DFT results

According to r2SCAN, pyrochlore Sm2Ti2O7 has a formation energy per atom of -3.6 eV per atom. According to r2SCAN, orthorhombic CaPoO3 in Pna21, No. 33 has a formation energy per atom of -2.0 eV per atom. According to r2SCAN+rVV10, rhombohedral Ge2P2S6 in R-3, No. 148 has a formation energy per atom of -0.2 eV per atom. At the r2SCAN level, orthorhombic holmium scandium iridium silicide (Ho2ScIr2Si3) in Cmcm, No. 63 shows a formation energy per atom of -1.1 eV per atom. According to r2SCANh, rhombohedral cesium sodium indium oxide (CsNaIn2O4) in R-3m, No. 166 has a formation energy per atom of -1.7 eV per atom. At the r2SCAN+U+rVV10 level, triclinic calcium molybdenum fluoride (CaMo3F20) in P-1, No. 2 shows a formation energy per atom of -2.7 eV per atom. At the PBEsol level, cubic protactinium technetium germanide (Pa4Tc7Ge6) in Im-3m, No. 229 shows a formation energy per atom of -0.6 eV per atom. At the r2SCAN+U level, orthorhombic copper tungsten oxide (CuW2O6) in Immm, No. 71 shows a formation energy per atom of -1.9 eV per atom. According to r2SCAN, monoclinic manganese aluminum silicide (Mn4Al5Si3) in Cm, No. 8 has a formation energy per atom of -0.2 eV per atom. According to r2SCAN, cubic gallium aluminum fluoride (GaAlF6) in Fm-3m, No. 225 has a formation energy per atom of -3.4 eV per atom. According to r2SCAN, rhombohedral lanthanum cerium nitride (LaCeN2) in R-3m, No. 166 has a formation energy per atom of -1.6 eV per atom. At the r2SCAN level, orthorhombic samarium scandium sulfide (SmScS3) in Pnma, No. 62 shows a formation energy per atom of -2.3 eV per atom.